InAl₅PSb₅ [P3m1] / PBEsol / elastic constant C44 24.60 GPa / Poisson's ratio (Hill average) 0.285 / Vickers hardness (empirical estimate) 4.138 GPa / longitudinal speed of sound in a polycrystal 4.597 km/s / transverse speed of sound in a polycrystal 2.522 km/s / elastic Debye temperature 273.8 K
Ta3Cr2 [I4/mmm] / SevenNet-l3i5 (machine-learned potential) / elastic constant C44 8.25 GPa / Poisson's ratio (Hill average) 0.458 / longitudinal speed of sound in a polycrystal 4.031 km/s / transverse speed of sound in a polycrystal 1.123 km/s / elastic Debye temperature 152.6 K
VNi5Cu2 [I4/mmm] / MACE-MPA-0 (machine-learned potential) / elastic constant C44 121.8 GPa / Poisson's ratio (Hill average) 0.284 / longitudinal speed of sound in a polycrystal 5.950 km/s / transverse speed of sound in a polycrystal 3.267 km/s / elastic Debye temperature 481.9 K
LaPt4Al2 [I4/mmm] / MACE-MPA-0 (machine-learned potential) / elastic constant C44 23.06 GPa / Poisson's ratio (Hill average) 0.404 / longitudinal speed of sound in a polycrystal 3.685 km/s / transverse speed of sound in a polycrystal 1.478 km/s / elastic Debye temperature 190.8 K